First-principles data

WSTe in P3̄m1, trigonal, -1.5% isotropic strain within the (0001) plane | PBE+D3(BJ) | energy relative to the unstrained cell 6.828 meV/atom | mean in-plane stress, positive in tension -3.547 GPa